Computed values

At the LDA level, Y2InCu3O6 [C2/m] shows a mean electron mass of 0.72 m_e. According to HSE06, Na2CaCl4 [C2/m, No. 12] has a mean electron mass of 0.43 m_e.